Computed values

| Compound | Symmetry | Functional | Result |
|---|---|---|---|
| Zr2NiCu3Si4 | P-4m2 | r²SCAN | electronic DOS at the Fermi energy 0.24 per eV per atom |
| Gd4Ni13C4 | No. 65 | r²SCAN | average QTAIM charge of Gd 1.55 e; average QTAIM charge of Ni -0.18 e; average QTAIM charge of C -0.98 e |
| Ca2PdPtGe4 | No. 38 | r²SCAN | elastic stiffness C11 118 GPa; elastic stiffness C12 92.1 GPa; elastic stiffness C13 29.0 GPa; elastic stiffness C22 159 GPa; elastic stiffness C23 58.4 GPa; elastic stiffness C33 81.8 GPa |
| TaRuAs | No. 62 | r²SCAN | R at λ = 450 nm 52 %; R at λ = 550 nm 55 %; R at λ = 633 nm 55 %; R at λ = 650 nm 55 % |
| MgAlC | No. 166 | r²SCAN+rVV10 | absorptive part of the interband relative permittivity at 3 eV 7.3; absorptive part of the interband relative permittivity at 5 eV 5.4 |
| BiNiPuO6 | No. 163 | r²SCAN+U | size of the Ni NMR quadrupolar coupling C_Q 4.13 MHz; highest Ni NQR frequency 2.06 MHz; electric field gradient (EFG) V_zz at oxygen nuclei -5.35 ×10²¹ V/m²; EFG asymmetry (O) 0.80; size of the O NMR quadrupolar coupling C_Q 3.31 MHz; highest O NQR frequency 0.905 MHz |
| MgZn3O4 | No. 31 | r²SCAN | effective mass of electrons along the crystallographic c axis 0.27 mₑ; effective electron mass in the a direction 0.27 mₑ; b-axis electron effective mass 0.27 mₑ |
| Ag5AuF8 | I-4 | r²SCAN | electron mass m* in the basal (ab) plane 5.6 mₑ; effective mass of electrons along the crystallographic c axis 15 mₑ |